Cl solute diffusion in the bcc Mo lattice; DFT-PBEsol (remark: the same calculation in r2SCAN missed its lab check); energy of substitutional Cl relative to the lowest-energy Cl configuration there: 0.00 eV; energy of interstitial or interstitialcy Cl above the most favourable Cl configuration there: 3.10 eV